monolayer GeS on ZrN(100) / r2SCAN+rVV10 with HSE06 band edges (remark: the sheet didn't stay whole; this method failed a lab check: a barrier's change between two contacts, against spectra) / electron barrier: 0.365 eV / hole barrier: 2.03 eV
Cmce CoGe2(111) on F-43m BeTe(100), fit 2 / r2SCAN+rVV10 with HSE06 band edges (remark: this method failed a lab check: a barrier's change between two metals on one substrate) / electron barrier: 1.74 eV / hole barrier: 0.645 eV
fcc Au(110)/monoclinic BiScO3(010) interface / r2SCAN+rVV10 with HSE06 band edges (remark: this method failed a lab check: a barrier's change between two metals on one substrate) / electron barrier: 1.25 eV / hole barrier: 2.34 eV
CoSi2/BeTe(001) / r2SCAN with HSE06 band edges (remark: this method failed a lab check: a barrier's change between two contacts on one III–V crystal; this method failed a lab check: a barrier's change between two nitrides or other such compounds on Si or Ge) / electron barrier: 2.16 eV / hole barrier: 0.245 eV
cubic Ir(111)/tetragonal GeO2(100) interface / r2SCAN+rVV10 with HSE06 band edges (remark: this method failed a lab check: a barrier's change between two metals on one substrate) / electron barrier: 0.701 eV / hole barrier: 3.05 eV
α-Al(100)/tetragonal Ba2SnO4(001) interface, coincidence cell 2 / r2SCAN+rVV10 with HSE06 band edges (remark: this method failed a lab check: a barrier's change between two metals on one substrate) / electron barrier: 0.0831 eV / hole barrier: 4.34 eV
tetragonal Sn(101)/rhombohedral MnTiO3(10-14) interface / r2SCAN+rVV10 with HSE06 band edges (remark: this method failed a lab check: a barrier's change between two metals on one substrate) / electron barrier: 1.14 eV / hole barrier: 2.21 eV
tetragonal Zr2Si(001)/cubic KBr(100) interface / r2SCAN+rVV10 with HSE06 band edges (remark: this method failed a lab check: a barrier's change between two metals on one substrate) / electron barrier: 0.242 eV / hole barrier: 5.27 eV
Sc on CdZnTe2(001) / r2SCAN with HSE06 band edges (remark: this method failed a lab check: a barrier's change between two contacts on one III–V crystal; this method failed a lab check: a barrier's change between two nitrides or other such compounds on Si or Ge) / electron barrier: 0.211 eV / hole barrier: 1.27 eV
Ag(111)/CaWO4(112) interface / r2SCAN+rVV10 with HSE06 band edges / electron barrier: 1.37 eV
cubic Fe(110)/X1-La2SiO5(100) interface / r2SCAN+rVV10 with HSE06 band edges (remark: this method failed a lab check: a barrier's change between two metals on one substrate) / electron barrier: 2.11 eV / hole barrier: 4.13 eV
fluorite-type NiSi2(111)/cubic BAs(111)A interface, coincidence cell 3 / r2SCAN+rVV10 with HSE06 band edges (remark: this method failed a lab check: a barrier's change between two metals on one substrate) / electron barrier: 1.38 eV / hole barrier: 0.377 eV
P63/mmc Ti(0001) on F-43m CuI(111)B, fit 3 / r2SCAN+rVV10 with HSE06 band edges (remark: this method failed a lab check: a barrier's change between two metals on one substrate) / electron barrier: 1.80 eV / hole barrier: 0.753 eV
α-FeSi2 on BP(110) / r2SCAN with HSE06 band edges (remark: this method failed a lab check: a barrier's change between two contacts on one III–V crystal; this method failed a lab check: a barrier's change between two nitrides or other such compounds on Si or Ge) / electron barrier: 1.15 eV / hole barrier: 0.792 eV
Zr5Si3/InGaAs2(110) / r2SCAN with HSE06 band edges (remark: this method failed a lab check: a barrier's change between two contacts on one III–V crystal; this method failed a lab check: a barrier's change between two nitrides or other such compounds on Si or Ge) / electron barrier: -0.383 eV / hole barrier: 0.902 eV
Hf(0001)/LiYF4(101) interface / r2SCAN+rVV10 with HSE06 band edges / electron barrier: 3.16 eV
α-Al(111)/hexagonal Li3P(0001) interface / r2SCAN+rVV10 with HSE06 band edges (remark: this method failed a lab check: a barrier's change between two metals on one substrate) / electron barrier: 0.150 eV / hole barrier: 1.13 eV
hexagonal Ho(0001)/cubic SrS(100) interface / r2SCAN+rVV10 with HSE06 band edges (remark: this method failed a lab check: a barrier's change between two metals on one substrate; 4f levels left out) / electron barrier: 0.373 eV / hole barrier: 3.04 eV
tetragonal Ti5Se4(110)/cubic NaCl(100) interface / r2SCAN+rVV10 with HSE06 band edges (remark: this method failed a lab check: a barrier's change between two metals on one substrate) / electron barrier: 1.89 eV / hole barrier: 4.80 eV
Fm-3m Ni(111) on P63/mmc SrAgP(0001) / r2SCAN+rVV10 with HSE06 band edges (remark: this method failed a lab check: a barrier's change between two metals on one substrate) / electron barrier: 0.847 eV / hole barrier: 0.0959 eV
film of a-BeO on GaN / r2SCAN with hybrid band edges (remark: a learned potential made the glass; this method failed a lab check: barrier for electrons) / electron barrier: 3.13 eV
Re(0001) on Nb2O5(100) (B-type pentoxide structure) / r2SCAN+rVV10 with HSE06 band edges / electron barrier: 0.718 eV
In/AlSb(001) / r2SCAN with HSE06 band edges (remark: this method failed a lab check: a barrier's change between two contacts on one III–V crystal; this method failed a lab check: a barrier's change between two nitrides or other such compounds on Si or Ge) / electron barrier: 1.14 eV / hole barrier: 0.432 eV
Fd-3m PrMg2(100) on Fm-3m SrS(100) / r2SCAN+rVV10 with HSE06 band edges (remark: this method failed a lab check: a barrier's change between two metals on one substrate; 4f levels left out) / electron barrier: 0.299 eV / hole barrier: 3.12 eV